Mg2CdSc6In3 [C2/m] by PET-MAD-S 1.6 (machine-learned potential) (remark: doubtful: the cell and its end members may not have kept one structure) → enthalpy of mixing ΔH_mix from the P4/mmm end members MgSc2In and CdSc2In 5.399 meV atom⁻¹